the reaction cyclo[C(C(CH2)(CH3))CHCHC(CH2)CHCH]* → cyclo[C(C(CH)(CH3))CHCHC(CH2)CHCH]* + H* on Ru(0001)
functional: harmonic transition-state theory on r2SCAN+rVV10//rev-vdW-DF2
remark: the same calculation in rev-vdW-DF2 missed its lab check on barriers
log10 of the rate constant of the forward reaction in s⁻¹ at 200 °C: 8.5
log10 of the rate constant of the forward reaction in s⁻¹ at 300 °C: 9.3
log10 of the rate constant of the forward reaction in s⁻¹ at 400 °C: 9.9
log10 of the backward rate constant in site⁻¹ s⁻¹ at 300 °C and unit coverages: 6.1

the reaction SiOC(CH3)(CHC(CH3)(O))* → acac* + Si* on Rh(111), acac: acetylacetonate
functional: harmonic transition-state theory on rev-vdW-DF2
remark: this method missed its lab check on barriers
log10 of the rate constant of the forward reaction in s⁻¹ at 200 °C: 5.4
log10 of the rate constant of the forward reaction in s⁻¹ at 300 °C: 6.8
log10 of the rate constant of the forward reaction in s⁻¹ at 400 °C: 7.8
log10 of the backward rate constant in site⁻¹ s⁻¹ at 300 °C and unit coverages: 9.3